monoclinic Ti2SnO6 (C2) ((001) plane strained biaxially by -1%) was studied in PBEsol, where its volume equals 18 Å³ per atom. Within revPBE+D3(BJ), cubic Mg2AgCd (Fm-3m) (8 GPa) is found to have a volume of 17 Å³ per atom. cubic Y12Ni6Pb (Im-3) was studied in PBE, where its volume equals 24 Å³ per atom. rhombohedral MgSb2TiS6 (R3) was studied in PBE, where its volume equals 23 Å³ per atom. tetragonal Pb4SnSeTe4 (P4mm) was studied in LDA, where its volume equals 29 Å³ per atom. tetragonal Hf2GeSiO8 (I-4) was studied in SevenNet-l3i5+D3(BJ) (machine-learned potential), where its volume equals 10 Å³ per atom. SnSi2 (P6/mmm) was studied in r²SCAN (remark: doubtful: it relaxed to a cell whose proportions differ from the given one's by over 8%), where its volume equals 20 Å³ per atom. Sn3GeO8 (C2/m) was studied in rigid-ion Morse (force field), where its volume equals 11 Å³ per atom.